chalcopyrite CuGaS$_2$ / evGW0@PBEsol / computed minimum direct energy gap: 1.884 eV; vs measured: band gap 2.38 eV (chalcopyrite, 298 K)